| Crystal | Space group | System | Theory | Remark | Debye temperature derived from elastic moduli [K] |
|---|---|---|---|---|---|
| FrRbMnF₅ | Pmmm | - | Hartree-Fock | - | 184.2 |
| MnRh₂Al₄ | P4/mmm | - | r2SCAN meta-GGA | - | 438.3 |
| Sr2PI | R-3m | - | HSE06 hybrid DFT | - | 219.9 |
| ScInAl₂O₆ | Cm | - | DFT (PBEsol) | - | 450.9 |
| ScGaGe | Cmcm | - | r2SCAN meta-GGA | - | 339.9 |
| CuAu-ordered In₀.₅Ga₀.₅P | P4̄m2 | - | r2SCAN meta-GGA | - | 364.1 |
| Pd₆Cu₂Zn | Fmmm | - | r2SCAN meta-GGA | - | 306.2 |
| V₈CrTa | C2/m | - | DFT (PBEsol) | - | 336.2 |
| LuMnRh₂ | Pmmm | - | PET-OMat-S (machine-learned potential) | - | 310.7 |
| TaTi₃SiC₂ | Cmcm | - | DFT (PBEsol) | - | 589.6 |
| Ba₂NiAg₃Si₂ | P3m1 | fixed Ba₂NiCu₃Si₂ cell | r2SCAN meta-GGA | doubtful | 263.1 |
| Hf2C | P-3m1 | on the lattice of Ta2C | r2SCAN meta-GGA | - | 382.8 |
| LiZn₂AlSe₄ | I4̄ | fixed LiCd₂AlSe₄ cell | r2SCAN meta-GGA | - | 271.8 |
| Ba₂BiCl | R3̄m | - | DFT (PBEsol) | - | 144.9 |
| Cu₂Mo₂O₇ | P1̄ | - | HSE06 hybrid DFT | - | 266.4 |
| SrLi₂Pt | Cmcm | - | r2SCAN meta-GGA | - | 206.2 |
| ordered Ga₀.₂Al₀.₈As | I4̄m2 | - | MACE-MPA-0 (machine-learned potential) | - | 347.1 |
| Mg₂CoPN₄ | I4̄2m | - | MACE-MPA-0 (machine-learned potential) | - | 637.5 |
| HfTiNbPb | P4mm | - | HSE12 | - | 284.9 |
| MgWN2 | P63/mmc | - | HSE06 hybrid DFT | - | 717.4 |
| BaAg₂ZnSb | Imm2 | - | DFT (PBEsol) | - | 184.6 |
| Hf₄Pt₃Co | Pm | - | DFT (PBEsol) | - | 231.4 |
| GaAlNSb | Pmc21 | - | r2SCAN meta-GGA | - | 362.9 |
| Ru₃PtAl₄ | Pmmm | - | HSE06 hybrid DFT | - | 514.4 |